Computed values

When AlInB2PAs3 [Cm] is calculated with PBEsol+D3 (remark: doubtful: it includes the strain energy of another functional's geometry), the energy of mixing from In2B2PAs3 and Al2B2PAs3 in the Cm structure is -5.536 meV/atom.